First-principles data

crystal & case & method & remark & result \\
\hline
gas-phase protolysis Ir(EtCp)(CO)2 + N2H4 → Ir(NH2NH)(CO)2 + EtCpH & EtCpH: 1-ethylcyclopentadiene & transition-state theory with Eckart tunneling on r2SCAN-D4//ωB97X-D3(BJ) & the same calculation in ωB97M-V missed its lab check on rates & base-10 logarithm of the limiting high-pressure rate constant k∞ in cm³ molecule⁻¹ s⁻¹ at 100 °C -25.7; base-10 logarithm of the limiting high-pressure rate constant k∞ in cm³ molecule⁻¹ s⁻¹ at 200 °C -23.4; base-10 logarithm of the limiting high-pressure rate constant k∞ in cm³ molecule⁻¹ s⁻¹ at 300 °C -21.9; base-10 logarithm of the limiting high-pressure rate constant k∞ in cm³ molecule⁻¹ s⁻¹ at 400 °C -20.8 \\
amorphous gallium-zinc oxide (1:1 Ga:Zn) & O atom (bonded to 3 Ga; 3.64 Å from the defect) at interstitial H (charge -1; as H on metal; nearest metals Zn at 1.7 Å, Ga at 1.8 Å, Zn at 3.1 Å, Zn at 3.2 Å and Ga at 3.2 Å) & LAK on r2SCAN geometries & such values missed their lab check; a learned potential made the glass; usually not the lowest form at this charge & C_Q(¹⁷O) 5.02 MHz \\
hydroxylated α-Al₂O₃(0001) surface with 15.3 bridging OH groups per nm² & band of the O-H stretch of hydrogen-bonded OH bonded to two Al (the higher in wavenumber of 2 such; 3 modes per cell) at the reacting site after the step O-H* + Si(nPr)Cl3 → O-Si(nPr)Cl2* + HCl, cell covering 1.4 square nanometres & rev-vdW-DF2 & the product may have lower forms & mean bond distance of the stretching bonds 0.973 angstrom \\
oxygen atom on ruthenium (101̄5) at a Me-amd precoverage of 2.4 per nm² & 1.69 nm² cell, Me-amd: N,N'-dimethylacetamidinate & rev-vdW-DF2 & this method missed its lab check on clean surfaces & formation energy ΔEf with respect to gaseous H₂O and H₂ -0.55 eV \\
the reaction Ir(hfac)(CO)2* → Ir(CF3C(O)CC(CF3)O)(CO)2* + H* on Ir(211) precovered with 2.2 B per nm² & 1.82 nm² cell, hfac: hexafluoroacetylacetonate & r2SCAN+rVV10//rev-vdW-DF2 & the same calculation in rev-vdW-DF2 missed its lab check on clean surfaces' barriers; it binds differently on the clean surface & coverage-induced shift of the transition-state energy from its clean-surface value, both relative to the gas phase 0.52 eV \\
amorphous gallium-zinc oxide (1:2 Ga:Zn) & O atom (bonded to 1 Ga and 2 Zn; 1.71 Å from the defect) at interstitial H (charge -1; as a hydroxyl; nearest metals Zn at 2.4 Å, Zn at 2.4 Å, Zn at 2.4 Å, Zn at 2.7 Å and Ga at 2.9 Å) & DFT-r2SCAN & not checked against measurements; a learned potential made the glass; it may ionize in a larger cell; metals trap two of the electrons, and in HSE06 such forms are almost never as stable as charge +1; includes a lasting rearrangement of the glass; without the cell's charged background, about 0.2 eV higher per unit of positive charge; with the core hole its sign may differ & O 1s binding energy shift without final-state effects, relative to the O average in the defect-free film -0.39 eV; initial-state ΔBE(O 1s) vs. the same atom without the defect 0.30 eV \\
amorphous indium-gallium oxide (1:2 In:Ga) & O atom (bonded to 3 Ga at 1.80 to 2.20 Å), quenched sample no. 4, free of defects & r2SCAN with semicore states & such values missed their lab check; a learned potential made the glass & C_Q(¹⁷O) -4.18 MHz \\
InP & O–P defect pair (OP–PIn), trigonal C_3v center, charge q = +3 & RPBE at r2SCAN's lattice & - & d(P–O) at the defect (64-atom host supercell, 1 k-point) 1.534 angstrom \\
bare Co(0001) surface & surface Co atom (bonded to H and 9 Co, and to C of the adsorbate; level with the adsorbate-free surface's top heavy atom) beside intact adsorbed CoCp2, adsorbate coverage of 1.19 per nm² & r2SCAN+rVV10 & partly dissociated, with a bond stretched by over 18%; at best metastable, as a reacted form is lower & bond length d(Co-H) 1.85 angstrom; length of the shortest cobalt–cobalt bond 2.36 angstrom; maximum Co–Co bond length 2.52 angstrom; Co–C(ads) bond length 2.21 angstrom \\
shorted FeCAP made of (001)-oriented Pca21 Hf₀.₅Zr₀.₅O₂ and (111)-oriented, titanium-terminated TiN electrodes & 8 cation planes thick, ordered alloy, rock-salt TiN strained to fit the film, abrupt single-domain model, polarization counted from cubic fluorite, with Nb in place of the metal of the electrode's first plane at its top interface, polarized toward the top interface, at the interface that the polarization points toward & r2SCAN+rVV10 & not checked against measurements & surface density of contacts between the film's O and the electrode's Nb 10.1 per nm²; minimum distance between O in the film and Nb in the electrode 2.09 angstrom; mean contact distance between the film's oxygen and the electrode's niobium atoms 2.19 angstrom; surface density of contacts between the film's Zr and the electrode's Nb 15.1 per nm²; minimum distance between Zr in the film and Nb in the electrode 2.89 angstrom; mean contact distance between the film's zirconium and the electrode's niobium atoms 3.36 angstrom \\
pristine monoclinic HfO₂(1̄11) & Cl atom (in Cl2Si; bonded to Si, and to Hf of the surface) of the adsorbed product of the step SiCl3* → SiCl2* + Cl* (earlier: Si2Cl6 dissociates at its bond to SiCl3; SiCl3 = trichlorosilyl), adsorbate coverage of 0.76 per nm² & PBEsol ΔSCF on r2SCAN+rVV10 geometries & not checked against measurements; the product may have lower forms & Cl 2p3/2 binding energy minus that of Cl bonded to Si in gaseous Si₂Cl₆ -1.02 eV \\
the reaction Rh(C2H4)2(acac)* → Rh(C2H4)2* + acac* on Rh(111) precovered with 23.5 B per nm² & 1.57 nm² cell, acac: acetylacetonate & RPBE//rev-vdW-DF2 & the layer has a lower arrangement that the search missed; the surface itself rearranges; the search may have missed a lower arrangement of the layer; DFT didn't follow the whole path & ETS relative to the gas-phase reactant 0.29 eV; coverage-induced shift of the transition-state energy from its clean-surface value, both relative to the gas phase -0.56 eV \\